Calculations on rock-salt TiN (space group Fm-3m) with r²SCAN yield a density of states within about 0.4 eV of the Fermi energy of 0.404 states/eV per atom.
Calculations on the In_W defect in NbSe4W (space group P-6m2, no. 187) (site fraction 1/4) with r²SCAN (remark: doubtful) yield a density of states within about 0.4 eV of the Fermi energy of 0.620 states/eV per atom.
With PBEsol, we obtain for NaCl-type InP (remark: doubtful) a density of states within about 0.4 eV of the Fermi energy of 0.490 states/eV per atom.
With LDA, we obtain for TiWN2 (space group Imm2) a density of states within about 0.4 eV of the Fermi energy of 0.098 states/eV per atom.
Calculations on O substituting for N (site 2 of 2) in δ-MoN (space group P63mc) (1 in 16) with PBE yield a density of states within about 0.4 eV of the Fermi energy of 0.386 states/eV per atom.
With PBEsol, we obtain for the Mn_Ni defect (site 3 of 4) in ordered NiGe0.25Si0.75 (space group Pm, no. 6) (site fraction 1/16) a density of states within about 0.4 eV of the Fermi energy of 0.317 states/eV per atom, a spin polarization near E_F of -4.59 %, a total magnetization of the cell of 0.666 μ_B and a highest spin moment of any atom of 0.651 μ_B.
Calculations on the neutral Va_Rh defect in B4LaLuRh6 (space group P6/mmm, no. 191) (simulation box of 36 atoms) with r²SCAN yield a density of states within about 0.4 eV of the Fermi energy of 0.356 states/eV per atom.
Calculations on the Zn_Co defect in face-centered cubic Co (site fraction 1/27) with WC yield a density of states within about 0.4 eV of the Fermi energy of 1.132 states/eV per atom, a spin polarization near E_F of -62.89 %, a total magnetization of the cell of 41.44 μ_B and a highest spin moment of any atom of 1.685 μ_B.
With PBEsol, we obtain for AgSe3 (space group Im-3m, no. 229) (remark: doubtful) a density of states within about 0.4 eV of the Fermi energy of 0.485 states/eV per atom.
With PBE, we obtain for the neutral Va_Te defect (site 2 of 6) in BiSb3Te6 (space group Cm, no. 8) (simulation box of 30 atoms) a density of states within about 0.4 eV of the Fermi energy of 0.161 states/eV per atom.
Calculations on the neutral Va_Hf defect in C3Hf2Ta (space group P-3m1, no. 164) (simulation box of 24 atoms) with AM05 yield a density of states within about 0.4 eV of the Fermi energy of 0.283 states/eV per atom.
Calculations on Ag2InSb (space group Pmm2, no. 25) with PBE+SOC yield a density of states within about 0.4 eV of the Fermi energy of 0.358 states/eV per atom.